Calculated properties

We ran ωB97M-V//ωB97X-D3(BJ) on the gas-phase dissociation InCl3(OH2)⁺ → InCl2(OH2)⁺ + Cl (remark: not checked against measurements) and found that its dissociation energy at 0 K is 0.77 eV.
When the reaction O-H* + WF6 → O-WF5* + HF at a full inhibitor layer of bis(dimethylamino)dimethylsilane (bound by SiMe2(NMe2)2 + H* → SiC4H12N* + C2H7N; 1.8 per nm²) on amorphous Al2O3 with 7.2 OH/nm² (cell footprint 1.11 nm², gas pressure set to 10 Pa) is calculated with transition-state theory on HSE06-D3(BJ)//r2SCAN+rVV10 (remark: not checked against measurements; from a constrained structure, not a true saddle; one patch of a glass that a learned potential made; the slab has a lower form; the top may be a constrained point on the way into the layer; with estimated vibrations), the log10 of the net rate per site in s⁻¹, ignoring competing reactions (250 °C) is -1.6, the log10 of the net rate per site in s⁻¹, ignoring competing reactions (400 °C) is -1.2 and the log10 of the net rate per site in s⁻¹, ignoring competing reactions (550 °C) is -0.8.